The etch step CH3F(g) → CH3 (on 1 Ge) + F (on 1 Si) (CH3F breaking its C-F bond) on bare Si0.5Ge0.5(100), with buckled dimers (p(2×2)) (1.22 nm² cell) was studied in r²SCAN+rVV10 (remark: one random arrangement of the alloy), where its out-of-plane dipole change per cell at the transition state (relative to the surface before reaction, positive outwards) equals 0.25 e Å, its Hirshfeld charge of the reacting Ge in the TS equals -0.08 e, its Hirshfeld charge of the reacting Si in the TS equals 0.12 e, its Hirshfeld charge of the reacting C in the TS equals 0.03 e, its Hirshfeld charge of the reacting F in the TS equals -0.07 e and its Δμ_z per cell (surface with adsorbed products − initial surface, z pointing out of the surface) equals 0.03 e Å. Within HSE06 on r²SCAN geometries, an O atom (neighbours Ga at 1.87 Å (which has 3 O), Zn at 1.90 Å (4 O), In at 2.06 Å (6 O); 2.95 Å from the defect) at an O vacancy with one H 2.1 Å away (charge -1; as H on metal; the missing O was bonded to 1 Ga and 3 Zn; the metals nearest to the vacant site are Ga at 1.5 Å, Zn at 1.7 Å, Zn at 1.8 Å, Zn at 2.0 Å and Zn at 3.3 Å) in In-Ga-Zn oxide (amorphous, 1:1:2 metal atomic ratio) (remark: such values missed their lab check; a learned potential made the glass; it may ionize in a larger cell; metals trap two of the electrons, and in HSE06 such forms are almost never as stable as charge +1) is found to have a NQCC C_Q for ¹⁷O of 4.36 MHz and a quadrupolar asymmetry parameter η_Q of 0.33. Within HSE06 on r²SCAN geometries, an In atom (bonded to 5 O; 3.49 Å from the defect) at two interstitial H from a split H2 (charge 0; as one H on metal and a hydroxyl; the metals nearest to either H are In at 1.8 Å, Zn at 2.3 Å, In at 2.6 Å, In at 2.8 Å and In at 3.2 Å) in amorphous indium zinc oxide with an atomic In:Zn ratio of 5:1 (remark: such values missed their lab check, which had only other elements; a learned potential made the glass) is found to have a quadrupole coupling constant C_Q of ¹¹⁵In of 196 MHz. atomic N on mixed-terminated (Al/Co) CoAl(110) precovered with 6.6 AlCl species per nm² (0.91 nm² cell) was studied in rev-vdW-DF2 (remark: this method missed its lab check on clean surfaces), where its formation energy referenced to gas-phase NH3 and H2 equals 0.51 eV and its weakening of adsorption relative to the clean surface (positive if weaker) equals 0.46 eV. Within rev-vdW-DF2//r²SCAN+rVV10, B2H6 adsorbed on bare β-Si3N4(0001) (coverage 0.67 per nm², reacted: split into B2H5 (on N and Si) and H (on Si), 2 B-H bonds opened) (remark: not checked against measurements; the surface is metastable, as it has a lower form; other products may be lower) is found to have an adsorption energy with surface reaction, referenced to the gas-phase molecule (exothermic negative) of -3.88 eV. Mo_Al in α-aluminium oxide (#167) (net spin 2 μB at charge -1 and 1 μB at charge -2) was studied in DFT (r2SCAN), where its configuration coordinate displacement ΔQ for the -1/-2 transition equals 1.55 amu^½ Å and its maximum atomic displacement between charge states -1 and -2 equals 0.14 angstrom. Within HISS + transition-state theory with a kT/h prefactor, the oxygen vacancy near the interface between amorphous Al2O3 and ZnO(11-20) (3.8 Å into the ZnO from interface 1, total charge +2, reaction: H in the O vacancy + H on a nearby anion → the vacancy + H2) (remark: one path at one site in one model; not checked against measurements) is found to have a log₁₀ of the forward reaction rate (s⁻¹) including zero-point energy at 125 °C of -13.5, a log₁₀ of the forward reaction rate (s⁻¹) including zero-point energy at 400 °C of -2.5, a base-10 logarithm of the reverse rate constant (s⁻¹) including zero-point energy at 125 °C of 5.4 and a base-10 logarithm of the reverse rate constant (s⁻¹) including zero-point energy at 400 °C of 8.7. An O atom (bonded to 3 Ga; 3.64 Å from the defect) at an O vacancy (charge +2; the missing O was bonded to 3 Ga; nearest metals Ga at 1.8 Å, Ga at 2.4 Å, Ga at 2.6 Å, Ga at 2.9 Å and Ga at 3.3 Å) in amorphous gallium zinc oxide with an atomic Ga:Zn ratio of 5:1 was studied in DFT (r2SCAN) (remark: not checked against measurements; a learned potential made the glass; includes a lasting rearrangement of the glass; without the cell's charged background, about 0.2 eV higher per unit of positive charge; with the core hole its sign may differ), where its initial-state O 1s core-level shift (CLS) from the mean O binding energy in the defect-free film equals 0.26 eV and its ΔE_B(O 1s, initial state) with respect to the same site in the defect-free cell equals -0.33 eV. Within RPBE, tantalum disilicide (#180) (C40 structure, in tension along [2-1-10], other stresses relaxed) is found to have a true tensile stress at 1% strain of 3.06 GPa, a true tensile stress at 2.5% strain of 7.22 GPa, a true tensile stress at 5% strain of 13.2 GPa, a true tensile stress at 7.5% strain of 18.0 GPa, a true tensile stress at 10% strain of 21.7 GPa and a true tensile stress at 12.5% strain of 24.3 GPa. Within DD-r²SCAN, the Fe_Ga–V_Ga complex in wurtzite gallium(III) nitride (net spin 2 μB at charge 0 and 3 μB at charge -1) (remark: the spin is unsure; may be a broken-symmetry spin state; such values missed their lab check) is found to have a vertical optical emission energy, conduction band to defect, charge 0 before capture of 1.49 eV, a vertical photoionisation energy for electron release from charge state -1 of 2.51 eV, a vertical PL energy, valence band hole captured by the defect at q = -1 of 1.18 eV and a vertical photoionisation energy for hole release from charge state 0 of 2.20 eV. polar orthorhombic Hf0.75Zr0.25O2 (space group 29) with cation-site Gd at 6.25% and compensating O vacancies on 1.56% of the O sublattice (stress-free, one quasi-random Hf23Zr7Gd2O63 cell) was studied in r²SCAN+rVV10 (remark: not checked against measurements), where its direction-averaged optical permittivity equals 4.76. Within HSE06 on r²SCAN geometries, heavily selenium-doped SiGe (F-43m, 1.5×10²¹ dopant atoms/cm³ on 6.25% of the germanium sites) (ordered alloy, periodic array of neutral dopants, at the undoped r2SCAN lattice, no spin-orbit coupling) (remark: not checked against measurements; its carriers are neither clearly free nor bound) is found to have a host-core-aligned shift of the valence band maximum (VBM) with doping of -0.188 eV, a band-unfolding weight of the VBM state of 94 % and a Se character of the VBM of 3.1 %. the gas-phase formation of InClF2 and SiCl3F from InF3 and SiCl4 via ligand exchange was studied in transition-state theory with Eckart tunneling on CCSD(T)//ωB97X-D3(BJ) (remark: not checked against measurements; part of the path wasn't followed, so the barrier may be higher; overstated, as the saddle lies below the reactants; its basis overbinds saddles with such heavy atoms, so the barrier is probably too low), where its base-10 logarithm of the limiting high-pressure rate constant k_∞ in cm³ molecule⁻¹ s⁻¹ at 100 °C equals -11.4, its base-10 logarithm of the limiting high-pressure rate constant k_∞ in cm³ molecule⁻¹ s⁻¹ at 200 °C equals -12.0, its base-10 logarithm of the limiting high-pressure rate constant k_∞ in cm³ molecule⁻¹ s⁻¹ at 300 °C equals -12.4 and its base-10 logarithm of the limiting high-pressure rate constant k_∞ in cm³ molecule⁻¹ s⁻¹ at 400 °C equals -12.7. Se_N in Al7 Ga1 N8 (#8) (an ordered alloy, on the 4b site with 3 Al + 1 Ga neighbours at a mean 1.90 Å) was studied in DFT (r2SCAN) (remark: a lower state may be missing), where its number of unpaired electrons in the +1 charge state equals 0.0 and its number of unpaired electrons in the 0 charge state equals 1. The band of the symmetric W-F stretch of F bonded to Ru and W (one mode per cell) at the reacting site before the step WF5* → WF4* + F* (earlier: WF6 dissociates at its bond to F) on adsorbate-free Ru(0001) (1.0 nm² cell) was studied in rev-vdW-DF2, where its average interatomic distance in the bonds that stretch equals 1.984 angstrom. Within r²SCAN+rVV10//rev-vdW-DF2, Cl-precovered (10.3 atoms/nm²), Si-terminated C54-TiSi2(111) with adsorbed SiH3CH3 (1.36 nm² cell) (remark: the same calculation in rev-vdW-DF2 missed its lab check on clean surfaces; the surface itself rearranges; the layer rearranges into a lower form than its reference; may include a further rebuilding of the surface; it binds differently on the clean surface) is found to have a weakening of adsorption relative to the clean surface (positive if weaker) of 0.20 eV. The C_N–Mg_B complex in h-boron nitride (at the measured lattice, charge 0, C1 symmetry) was studied in DFT (r2SCAN), where its mean C–B distance (defect C to 2 B neighbours) equals 1.468 angstrom and its net integrated spin magnetization equals 0 Bohr magnetons. the CH3CH* → CH3* + CH* step on Al-terminated D0₂₃ ZrAl3(110) was studied in optB88-vdW//rev-vdW-DF2 (remark: not checked against measurements), where its reaction energy at infinite separation of the adsorbed species equals 0.17 eV. a free-standing (0001) film of 6 cation layers cut from hexagonal (P-3m1) La2O3 (indexed on a 3.9 × 3.9 × 6.1 Å cell, 2×2 cell, bare, doped with 1 Lu for La per 53 Å² cell, dopants in the outermost cation layer) was studied in r²SCAN on r²SCAN+rVV10 geometries (remark: the same calculation in r2SCAN+rVV10 missed its lab check), where its E_seg(Lu) vs. slab center, negative means segregation is favored equals 0.396 eV per Lu. the gas-phase ligand exchange Ni(CH2CHCH2)Cp + In(CH3)3 → Ni(CH3)Cp + In(CH2CHCH2)(CH3)2 was studied in r²SCAN-D4//ωB97X-D3(BJ) (remark: not checked against measurements; the saddle lies below the separated products; part of the path wasn't followed, so the barrier may be higher), where its singlet TS enthalpy relative to isolated reactants (T = 298 K) equals 69.9 kJ mol⁻¹. Within r²SCAN+rVV10 on r²SCAN geometries, interstitial Ni in amorphous Ta2O5 (charge +3, Fermi level at mid-gap, mean over cells' lowest sites) (remark: not checked against measurements; a learned potential made the glass) is found to have a solution energy referenced to bulk Ni of 0.56 eV and a formation energy with μ_Ni set to the energy of an isolated Ni atom of -4.29 eV. An O atom (bonded to 4 In; 2.62 Å from the defect) at interstitial H (charge -1; as a hydroxyl; nearest metals In at 2.5 Å, In at 2.7 Å, In at 2.7 Å, In at 2.7 Å and In at 2.8 Å) in amorphous indium gallium oxide with an atomic In:Ga ratio of 2:1 was studied in DFT (r2SCAN) (remark: not checked against measurements; a learned potential made the glass; metals trap two of the electrons, and in HSE06 such forms are almost never as stable as charge +1; includes a lasting rearrangement of the glass; without the cell's charged background, about 0.2 eV higher per unit of positive charge; with the core hole its sign may differ), where its initial-state O 1s core-level shift (CLS) from the mean O binding energy in the defect-free film equals -0.09 eV and its ΔE_B(O 1s, initial state) with respect to the same site in the defect-free cell equals -0.22 eV. The ligand transfer O* + BBr3 → O-BBr2* + Br*, which hands Br to a top Hf atom (originally bonded to 6 O) on clean monoclinic HfO2(-111) surface (1.31 nm² cell) was studied in r²SCAN+rVV10 (remark: not checked against measurements; a higher saddle may lie on the way; the saddle covers only part of the step), where its activation barrier in the reverse direction equals 0.26 eV. a ferroelectric Pca2_1 HfO2(001) film sandwiched between Ti-terminated TiN(111) electrodes under short-circuit conditions (8 cation planes thick, rock-salt TiN strained to fit the film, abrupt single-domain model, polarization counted from cubic fluorite, with 1/2 O removed and 1/2 F added for each outermost cation at its top interface, polarized away from the top interface) was studied in RPBE on r²SCAN+rVV10 geometries (remark: not checked against measurements; includes any change in the interface's reconstruction), where its energy change from the stoichiometric interface (relative to O2 and F2 at 0 K, uncorrected) equals 0.81 eV per O replaced. Within LAK on r²SCAN geometries, an O atom (bonded to 1 In and 3 Ga at 1.91 to 2.16 Å) in In-Ga-Zn oxide (amorphous, 4:1:1 metal atomic ratio) (defect-free, quenched sample 7) (remark: such values missed their lab check; a learned potential made the glass) is found to have a NQCC C_Q for ¹⁷O of -2.99 MHz. The ligand transfer F* + AlCl(CH3)2 → Cl* + AlF(CH3)2, which hands Cl to a top Al atom (originally bonded to 6 F; already with 2 Cl in place of as many F) on α-AlF3(01-12) at its sixfold site (1.92 nm² cell) was studied in r²SCAN+rVV10 (remark: the ligand ends on another atom), where its final-state Cl-Al distance between the intended bonding atoms equals 4.79 angstrom. A Zn atom (bonded to 4 O; 3.50 Å from the defect) at interstitial H (charge -1; as a hydroxyl; nearest metals Ga at 2.4 Å, Ga at 2.5 Å, Zn at 2.8 Å, Ga at 2.8 Å and Zn at 3.3 Å) in amorphous gallium zinc oxide with an atomic Ga:Zn ratio of 1:2 was studied in LAK on r²SCAN geometries (remark: such values missed their lab check; a learned potential made the glass; it may ionize in a larger cell; metals trap two of the electrons, and in HSE06 such forms are almost never as stable as charge +1; includes a lasting rearrangement of the glass), where its ⁶⁷Zn quadrupolar coupling constant C_Q equals 38.6 MHz. The reaction O-W(NtBu)2(NMe2)* + H2O → O-W(NtBu)(NHtBu)(NMe2)(OH)* (addition across a double bond; following O-H* + W(NtBu)2(NMe2)2 → O-W(NtBu)2(NMe2)* + HNMe2; the grafted W is bonded to one O of the surface) on SiO2(101) (α-cristobalite, 4.9 single silanols/nm²) (1.63 nm² cell) was studied in transition-state theory on RPBE//r²SCAN+rVV10 (remark: not checked against measurements), where its base-10 logarithm of the forward reaction rate constant (s⁻¹) from the adsorbed complex at 300 °C equals 6.1 and its base-10 logarithm of the forward reaction rate constant (s⁻¹) from the adsorbed complex at 400 °C equals 7.0. Within DD-RSH-CAM, Pd on Mo's site in 2H-MoSe2 (P63/mmc) (remark: less sure for a partly filled d or f shell; a charge may not be stable) is found to have a (-1/-2) double acceptor level above the valence band of 1.21 eV and a (-1/-2) double acceptor level below the conduction band of 0.17 eV. Within DFT (r2SCAN), an O atom (bonded to 3 In and 1 Zn; 3.06 Å from the defect) at an O vacancy holding two H (charge 0; as two H on metals; the missing O was bonded to 2 In and 1 Ga; nearest metals In at 1.8 Å, Ga at 2.0 Å, In at 2.9 Å, Zn at 3.1 Å and In at 3.3 Å) in amorphous In-Ga-Zn oxide (In:Ga:Zn = 3:1:1) (remark: not checked against measurements; a learned potential made the glass; includes a lasting rearrangement of the glass; with the core hole its sign may differ) is found to have an initial-state O 1s core-level shift (CLS) from the mean O binding energy in the defect-free film of 0.25 eV and a ΔE_B(O 1s, initial state) with respect to the same site in the defect-free cell of 0.30 eV. The Au_Si–Ga_Si complex in silicon-I (net spin 1 μB at charge +1 and 2 μB at charge 0) was studied in DD-r²SCAN (remark: the spin is unsure; such values missed their lab check), where its full width at half maximum of the emission band at 0 K for electron capture at charge +1 equals 0.09 eV and its emission bandwidth at 0 K for hole capture by a center of charge 0 equals 0.06 eV. Within DFT (r2SCAN), a Ga atom (bonded to 4 O; 3.20 Å from the defect) at two interstitial H from a split H2 (charge 0; as one H on metal and a hydroxyl; the metals nearest to either H are In at 1.9 Å, In at 2.4 Å, Ga at 2.4 Å, In at 2.5 Å and In at 2.9 Å) in amorphous indium gallium oxide with an atomic In:Ga ratio of 3:1 (remark: not checked against measurements; a learned potential made the glass; with the core hole its sign may differ) is found to have an initial-state Ga 1s core-level shift (CLS) from the mean Ga binding energy in the defect-free film of 0.11 eV and a ΔE_B(Ga 1s, initial state) with respect to the same site in the defect-free cell of -0.06 eV.